{"formula": "Al10TiNb", "sg": "P312, No. 149", "xc": "PBEsol", "volume per atom [Å^3/atom]": 16.0}